Formula & Symmetry & Method & Remark & ΔEf [eV/atom] \\
\hline
Si5Ge7N16 & P1, #1 & SevenNet-0 (machine-learned potential) & - & -0.54 \\
La2BC3 & Amm2, #38 & SevenNet-0 (machine-learned potential) & - & -0.16 \\
Cu3Ga & P63/mmc, #194 & PET-OMAD-S (machine-learned potential) & - & -0.13 \\
In6PNAs2Sb2 & Cm, #8 & GGA-PBEsol & - & -0.02 \\
GeSi2C2Sn & P3m1, #156 & LDA & doubtful: it includes the strain energy of another functional's geometry & 0.48 \\
MnFeNi2 & I-4m2, #119 & GGA-PBEsol & not the ground state & 0.03 \\
W4Al4Bi3Sb & Imm2, #44 & PET-OMat-S (machine-learned potential) & - & 0.41 \\
PbSi5GeC5 & Cm, #8 & rSCAN & doubtful: it includes the strain energy of another functional's geometry & 0.35 \\
TiHf2NbO8 & C2/m, #12 & GGA-PBEsol & doubtful: it includes the strain energy of another functional's geometry & -3.23 \\
BaLaBiCl8 & C2, #5 & GGA-PBEsol & - & -1.96 \\
AgAlSb4O12 & P2/m, #10 & r2SCAN+D3(BJ) & doubtful: it includes the strain energy of another functional's geometry & -1.63 \\
Pb2SnSe3 & I4/mmm, #139 & GGA-PBEsol & - & -0.50 \\
Cs4SnPb3Br12 & Im-3m & PET-OMat-S+D3(BJ) (machine-learned potential) & - & -1.53 \\
Ga2AlSb3 & Imm2, #44 & PBEsol+D3(BJ) & doubtful: it includes the strain energy of another functional's geometry & -0.06 \\
In4GaSb3As2 & Cm, #8 & MACE-MPA-0+D3(BJ) (machine-learned potential) & - & -0.10 \\
Sc3AlInN5 & Cm, #8 & r²SCAN & doubtful: it includes the strain energy of another functional's geometry & -1.52 \\